Computed values

crystal	space group	method	energy relative to the composition-weighted average of GaP and GaSb in their F-43m forms [meV per atom]
ordered GaSb0.25P0.75	P-43m	PBE	62.49